WVS4 (Cmm2)
functional: r²SCAN+D3(BJ)
ΔHf: -1.01 eV per atom

Ba6K3SbP2O3 (C2/m, No. 12)
functional: MACE-MPA-0 (machine-learned potential)
ΔHf: -1.41 eV per atom